DFT results

With PBEsol, we obtain for intermetallic NiAgAl (#63) a volume of 13.8 Å³ per atom.